Calculated properties

Compound & Space group & System & Theory & Remark & Result \\
\hline
orthorhombic hafnium oxide & Pca2₁, #29 & Ti_Hf–N_O pair, charge 0, spin 1/2, on the O site with 3 Hf at a mean 2.10 Å, about C1 symmetry, nucleus: Hf with 6 O at 2.02 to 2.26 Å and 1 N at 2.26 Å, 2.26 Å from the atom with the most spin & PBEsol on HSE06 geometries & this charge is never the stable one; the electron may be partly the host's own & net unpaired spin inside the atomic Voronoi polyhedron -0.004 electrons \\
4H-silicon carbide & - & Fᵢ–Ga_Si pair, 4H polytype, charge -1, spin 1/2, on the hexagonal site of Si, about C1 symmetry, nucleus: F with 2 Si at 1.79 to 1.97 Å and 1 Ga at 1.95 Å, part of the defect, 2.25 Å from the atom with the most spin & r2SCAN on HSE06 geometries & this charge is never the stable one & net unpaired spin inside the atomic Voronoi polyhedron 0.057 electrons \\
baddeleyite (zirconia) & - & N_O–F_O pair, charge -1, spin 1/2, on the O site with 4 Zr at a mean 2.21 Å and the O site with 3 Zr at a mean 2.09 Å, about C1 symmetry, nucleus: Zr with 6 O at 2.10 to 2.30 Å and 1 F at 2.18 Å, with the most spin & PBEsol on HSE06 geometries & - & net unpaired spin inside the atomic Voronoi polyhedron 0.237 electrons \\
ordered Hf₀.₅Zr₀.₅O₂ & Pc, #7 & La_Hf–Ga_Hf pair, polar orthorhombic phase, Hf and Zr in alternate (001) planes, charge -1, spin 1/2, about C1 symmetry, nucleus: La with 8 O at 2.31 to 2.93 Å, part of the defect, 4.48 Å from the atom with the most spin & PBEsol on HSE06 geometries & this charge is never the stable one & net unpaired spin inside the atomic Voronoi polyhedron 0.021 electrons \\
diamond-cubic Ge & Fd-3m & C on Ge's site next to N on Ge's site, at the measured lattice, charge -2, spin 1/2, about C1 symmetry, nucleus: Ge with 4 Ge at 2.45 to 2.53 Å, 2.53 Å from the atom with the most spin & DFT-HSE06 & probably depends on the cell's size & net unpaired spin inside the atomic Voronoi polyhedron 0.068 electrons; atomic s spin population ρ_s (PAW sphere) 0.007 electrons; integrated p spin density inside the atomic PAW sphere 0.031 electrons; d-orbital spin population in the atom's PAW sphere 0.002 electrons \\
zircon-type hafnium silicate & - & Si_Hf–Al_Si pair, charge -2, spin 1/2, about C1 symmetry, nucleus: Si with 3 O at 1.67 to 1.77 Å, part of the defect and with the most spin & PBEsol on HSE06 geometries & - & net unpaired spin inside the atomic Voronoi polyhedron 0.587 electrons \\
wurtzite AlN & P63mc & Y on Al's site next to a vacancy of N, charge 0, spin 1/2, about Cs symmetry, nucleus: Y with 4 N at 2.16 to 2.85 Å, part of the defect and with the most spin & r2SCAN on HSE06 geometries & - & net unpaired spin inside the atomic Voronoi polyhedron 0.243 electrons \\
hexagonal La2O3 & P-3m1 & C on O's site, charge 0, spin 1, on the O site with 6 La at a mean 2.73 Å, about C2h symmetry, nucleus: La with 7 O at 2.36 to 2.74 Å, 5.14 Å from the atom with the most spin, mean of 4 alike & DFT-HSE06 & - & net unpaired spin inside the atomic Voronoi polyhedron 0.001 electrons \\